DFT results

amorphous Si3N4 with 4.3 NH2 and 4.3 NH per nm², carrying the product of N-H* + Mo(NtBu)2(NMe2)2 → N-Mo(NtBu)2(NMe2)* + HNMe2, reaction Mo(NtBu)2(NMe2)* + H2 → MoH(NtBu)(NHtBu)(NMe2)*, 2.33 nm² cell, gas at 10 Pa / transition-state theory on optB88-vdW//r2SCAN+rVV10 (remark: not checked against measurements; its edge-sharing tetrahedra may be unusually reactive; one patch of a glass that a learned potential made; the product can fall back, so it assumes a further step that takes 1 s; the slab has a lower form; with estimated vibrations) / log10 of the net rate per site in s⁻¹, ignoring competing reactions (150 °C): -16.5 / log10 of the net rate per site in s⁻¹, ignoring competing reactions (250 °C): -15.6 / log10 of the net rate per site in s⁻¹, ignoring competing reactions (350 °C): -15.0 / log10 of the net rate per site in s⁻¹, ignoring competing reactions (450 °C): -14.5
amorphous SiO2 with 4.1 OH per nm², reaction [C4H9O3P]H* + Hf(NMe2)4 → [C4H9O3P]Hf(NMe2)3* + HNMe2 (Hf(NMe2)4 = tetrakis(dimethylamido)hafnium) at a full inhibitor layer of butylphosphonic acid (bound by BuPO3H2 + OH* → PC4H10O3* + H2O; 3.4 per nm²), 1.45 nm² cell, gas at 10 Pa / transition-state theory on rev-vdW-DF2//r2SCAN+rVV10 (remark: not checked against measurements; a chelated product may be lower; from a constrained structure, not a true saddle; one patch of a glass that a learned potential made; the slab has a lower form; the top may be a constrained point on the way into the layer; with estimated vibrations) / log10 of the net rate per site in s⁻¹, ignoring competing reactions (150 °C): -3.6 / log10 of the net rate per site in s⁻¹, ignoring competing reactions (250 °C): -3.9 / log10 of the net rate per site in s⁻¹, ignoring competing reactions (350 °C): -4.0
amorphous HfO2 with 6.7 OH per nm², reaction O-[C3H9Si]* + HfCp2Me2 → O-Hf(C5H5)2Me* + [C3H9Si]Me (HfCp2Me2 = bis(cyclopentadienyl)dimethylhafnium) at a full inhibitor layer of (dimethylamino)trimethylsilane (bound by SiMe3(NMe2) + H* → SiC3H9* + C2H7N; 2.5 per nm²), 1.19 nm² cell, gas at 10 Pa / transition-state theory on ωB97M-V//r2SCAN+rVV10 (remark: not checked against measurements; from a constrained structure, not a true saddle; one patch of a glass that a learned potential made; the final products' energy is unknown; with estimated vibrations) / log10 of the net rate per site in s⁻¹, ignoring competing reactions (150 °C): -37.7 / log10 of the net rate per site in s⁻¹, ignoring competing reactions (250 °C): -31.0 / log10 of the net rate per site in s⁻¹, ignoring competing reactions (350 °C): -26.4
bare W(110), reaction HfCl4 → HfCl3* + Cl* at a full inhibitor layer of butyltrihydroxysilane (bound by Si(nBu)(OH)3 → SiC4H11O3* + ½ H2; 5.4 per nm²), 1.48 nm² cell, gas at 10 Pa / transition-state theory on r2SCAN+rVV10 (remark: not checked against measurements; from a constrained structure, not a true saddle; the final products' energy is unknown; the inhibitors move aside, over an unknown barrier; the top may be a constrained point on the way into the layer; with estimated vibrations) / log10 of the net rate per site in s⁻¹, ignoring competing reactions (150 °C): -37.7 / log10 of the net rate per site in s⁻¹, ignoring competing reactions (250 °C): -30.7 / log10 of the net rate per site in s⁻¹, ignoring competing reactions (350 °C): -26.0
amorphous Al2O3 with 7.2 OH per nm², reaction C6H6N* + H2O → aniline + OH* at a full inhibitor layer of aniline (bound by aniline + OH* → C6H6N* + H2O; 4.5 per nm²), 1.11 nm² cell, gas at 10 Pa / transition-state theory on HSE06-D3(BJ)//r2SCAN+rVV10 (remark: r2SCAN+rVV10 missed its lab check on layers' densities and losses; a higher saddle may lie on the way; one patch of a glass that a learned potential made; the loss may only thin the layer; the slab has a lower form) / log10 of the net rate per site in s⁻¹, ignoring competing reactions (150 °C): -4.9 / log10 of the net rate per site in s⁻¹, ignoring competing reactions (250 °C): -3.8 / log10 of the net rate per site in s⁻¹, ignoring competing reactions (350 °C): -3.1 / log10 of the net rate per site in s⁻¹, ignoring competing reactions (450 °C): -2.5
Ru(0001) (clean surface), reaction C2H3O2* → CH3* + CO2 at a full inhibitor layer of acetic acid (bound by AcOH → C2H3O2* + ½ H2; 7.6 per nm²), 1.57 nm² cell / transition-state theory on r2SCAN+rVV10 (remark: this method missed its lab check on layers' densities and losses; faster ways of decomposing weren't searched; other bonds change too; with estimated vibrations) / log10 of the net rate per site in s⁻¹, ignoring competing reactions (150 °C): -22.5 / log10 of the net rate per site in s⁻¹, ignoring competing reactions (250 °C): -15.7 / log10 of the net rate per site in s⁻¹, ignoring competing reactions (350 °C): -11.1 / log10 of the net rate per site in s⁻¹, ignoring competing reactions (450 °C): -7.8